compound & symmetry & theory & remark & mixing energy relative to BaCaZnSe3 and BaMgZnSe3 in the Cmcm structure [meV/atom] \\
\hline
Ba2CaMgZn2Se6 & C2/m & PET-OMat-S (machine-learned potential) & doubtful: the cell and its end members may not have kept one structure & -0.286 \\